| Compound | Symmetry | System | Functional | Remark | Result | experimental value |
|---|---|---|---|---|---|---|
| Zr₂CN (110) surface | P4/mmm | 13.8 Å thin film | PBE | - | DOS at EF 0.254 states/eV per atom | - |
| Sn₂Si₃C₄Ge | P3m1 | Ge_C⁰ (next to 1 Si), 40-atom supercell, referenced to the pure elements | PET-MAD-S 1.6 (machine-learned potential) | - | E_f 3.32 eV | - |
| alpha-cristobalite silica | P4₁2₁2 | - | LDA | - | calculated maximum gap around the Fermi energy 5.510 eV; calculated energy gap between occupied and unoccupied states 5.510 eV | SiO2 (phase not stated): band gap = 8.8 eV |
| ordered AlP₀.₅Sb₀.₅ | Pmn2₁ | - | PET-OMAD-S+D3(BJ) (machine-learned potential) | - | formation energy from the elements -0.24 eV per atom | - |
| rock-salt lanthanum arsenide (110) surface | - | 15.3 Å thin film | PBE | - | specific surface energy 1.10 J/m^2 | - |
| shandite (Pb₂Ni₃S₂) | - | - | PBE | - | calculated energy gap between occupied and unoccupied states 0.000 eV | - |
| Nb₃TaAs₄P₄ | Cm | - | PBEsol | - | mean separation ⟨d⟩ between niobium and its 11 closest neighbors 2.791 Å; mean separation ⟨d⟩ between tantalum and its 11 closest neighbors 2.782 Å | - |
| zinc-blende silicon carbide (110) surface | - | H-terminated 9.3 Å slab | HSE06@PBE | - | ionisation energy 5.71 eV | - |
| ordered MgS₀.₅Se₀.₅ (11-20) surface | P3m1 | 12.5 Å thin film | HSE06@PBE | - | calculated bandgap 3.90 eV | - |
| ordered CoGe₀.₅Si₀.₅ | P2₁ | - | LDA | - | cell volume per atom 11.1 Å^3/atom | - |
| LaCu2In | - | (110) film, about 7 Å thick | PBEsol | - | DOS near EF (about ±0.2 eV) 0.636 states/eV per atom | - |
| CrWSi₄ (100) surface | Cmmm | 6.6 Å thin film | LDA | doubtful | ⟨dNN⟩ 2.455 Å; film thickness t from the outermost nuclear positions 4.592 Å; minimum distance between any two atoms 2.391 Å | - |
| bismuth (Bi) | - | thin (11-20)-oriented layer, approximately 12 Å thick, with Sn on the outermost Bi sites | PBE | - | DOS near EF (about ±0.2 eV) 0.577 states/eV per atom | - |
| NbAsI | Cm | - | PBE | - | DOS near EF (about ±0.4 eV) 0.564 states/eV per atom | - |
| gallium phosphide (GaP) | - | (110) slab, 5.8 Å thin film | PBEsol | - | calculated lowest direct band-gap energy E_dir 0.784 eV | bulk GaP (F-43m): smallest direct gap = 2.76 eV (E0 transition) |
| Ge4STeSe2 | Pm | - | rVV10 | doubtful: the cell and its end members may not have kept one structure | excess enthalpy over a mechanical mixture of Pm Ge₄SSe₃ and Pm Ge₄STe₃ 16.55 meV per atom | - |